dipotassium tetrabromozincate in P2₁, monoclinic / r2SCAN+rVV10 / mean net atomic charge of K from Bader analysis: 0.86 e / mean net atomic charge of Zn from Bader analysis: 1.00 e / mean net atomic charge of Br from Bader analysis: -0.68 e
Rb₃Hg₂Cl₂F₅ in I4/mmm, tetragonal / DFT (r2SCAN) / formation energy per atom: -2.10 eV/atom
PdSc₆Se₃S₂ in C2/m, monoclinic / DFT (r2SCAN) / occupation n_3p per S atom: 4.8 / S 3p-band center vs. EF (occupied states): -5.64 eV
YMgIn in P-62m / DFT (r2SCAN) / mean atoms-in-molecules (AIM) basin volume for Y: 19.2 Å³ / mean atoms-in-molecules (AIM) basin volume for Mg: 8.7 Å³ / mean atoms-in-molecules (AIM) basin volume for In: 48.4 Å³
LiPaPd₂As₂ in P3̄m1, trigonal / DFT (r2SCAN) / electron effective mass: 1.90 mₑ
SrCaZn₂Ga₂ in P3̄m1, trigonal / DFT (r2SCAN) / electronic DOS at the Fermi energy: 0.29 per eV per atom
Th₇Te₁₂ in P6̄, hexagonal / r2SCAN+rVV10 / magnetic moment per atom: 0.01 μB/atom
YNi2In5 in Immm / DFT (r2SCAN) / real dielectric function ε1(633 nm): -2.1 / optical dielectric constant (imaginary part, 633 nm): 26
La₂Zn₂Ga in C2/m, monoclinic / DFT (r2SCAN) / first-neighbor distance r(Zn–Zn): 2.55 Å / nearest-neighbour bond length d(Zn–Ga): 2.59 Å / nearest-neighbour bond length d(La–Zn): 3.12 Å
Sc₇C₂Sb₃ in Cmmm, orthorhombic / DFT (r2SCAN) / nearest-neighbour bond length d(Sc–C): 2.22 Å / nearest-neighbour bond length d(Sc–Sb): 3.07 Å
C₁₆H₂₂Br₂N₂ in P1̄, triclinic / r2SCAN+rVV10 shifted to the HSE06 gap / refractive index in the long-wavelength limit: 1.78 / electronic dielectric constant: 3.17 / optical constant n at 589 nm: 1.83 / long-wavelength refractive-index anisotropy: 0.205 / birefringence at 589 nm: 0.233 / Abbe number: 18
Y2SbTe in R3m / r2SCAN+rVV10 / ρλ figure of merit along the worst transport axis: 56.8 ×10⁻¹⁶ Ω m²
Ca₂MgIr₂ in Immm, orthorhombic / DFT (r2SCAN) / optical reflectivity R at 450 nm: 43 % / optical reflectivity R at 550 nm: 48 % / optical reflectivity R at 633 nm: 50 % / optical reflectivity R at 650 nm: 51 %
TlNi(BO₃)₂ in R3̄, rhombohedral / r2SCAN+U shifted to the HSE06 gap / refractive index in the long-wavelength limit: 2.40 / electronic dielectric constant: 5.75 / optical constant n at 589 nm: 2.92 / long-wavelength refractive-index anisotropy: 0.636 / birefringence at 589 nm: 1.347 / direct absorption edge (α = 1 μm⁻¹): 1.81 eV
Ca3Ir in Cmcm / r2SCAN+rVV10 / shear elastic modulus: 17.6 GPa / Young's modulus: 44.5 GPa / Poisson's coefficient ν: 0.26 / volumetric mass density: 4.51 g/cm3 / bulk modulus: 26.8 GPa / A^U: 2.2
Mn2O(PO4) in P-1 / r2SCAN+U / effective electron mass at 3° to the [11̄0] direction: 2.0 mₑ / effective electron mass at 11° to the [111] direction: 7.3 mₑ / effective electron mass at 16° to the [111̄] direction: 28 mₑ
Rb₂PdPu₃O₁₂ in R3̄, rhombohedral / r2SCAN+U / absolute value of the spin moment μS at the Pu site (SOC included): 1.82 μ_B / total spin moment (SOC included): 5.70 μB per formula unit
bismuth chromite in R3c, rhombohedral / r2SCAN+U / shear elastic modulus: 76.8 GPa / Young's modulus: 194 GPa / Poisson's coefficient ν: 0.27 / volumetric mass density: 8.58 g/cm3 / bulk modulus: 133 GPa / A^U: 0.21 [expt.: BiCrO3 (perovskite, C2/c): density 8.715 g/cm³ (from unit-cell volume)]
CaZrWO6 in P-31c / DFT (r2SCAN) / n-type DOS effective mass: 3.5 mₑ / conduction band effective density of states Nc at 300 K: 1.7e+20 cm^-3 / energy separation between the two lowest conduction bands: 0.02 eV / hole eff. mass: 5.0 mₑ / hole DOS mass mdh: 11 mₑ / Nv at 300 K: 9e+20 cm^-3
TlSe-type thallium indium telluride / r2SCAN+rVV10 shifted to the HSE06 gap / ordinary index no at 589 nm (E ⊥ c): 4.04 / refractive index for 589 nm light polarised parallel to the c-axis: 4.43
BiPtS in P2₁3, cubic / DFT (r2SCAN) / Bi-6s N(EF) per eV per Bi atom: 0.10 / Bi-6p N(EF) per eV per Bi atom: 0.17 / Pt-5d N(EF) per eV per Pt atom: 0.60 / S-3p N(EF) per eV per S atom: 0.45
YAl₆Si₁₈O₂N₃₀ in P1, triclinic / DFT (r2SCAN) / C45: -1.0 GPa / C46: 13.5 GPa / C56: 1.4 GPa
LaSnSb₃ in Pbcm, orthorhombic / r2SCAN+rVV10 / DOS at the Fermi level (SOC included): 0.38 per eV per atom
ScCoBN in P4/nmm / DFT (r2SCAN) / average interband dielectric loss factor ε″ over the 800–2500 nm band: 21